First-principles data

One impact of a neutral 5 eV H atom on reconstructed variant of F-bearing amorphous Al₂O₃ (θi = 0°, b = 1.32 Å from F at +0.7 Å and 1.45 Å from Al at −0.5 Å relative to the top, T_slab = 0 K) was studied in r²SCAN molecular dynamics (remark: one trajectory, not a mean; a learned potential made the glass), where its max. recoil KE of any F slab atom equals 0.04 eV.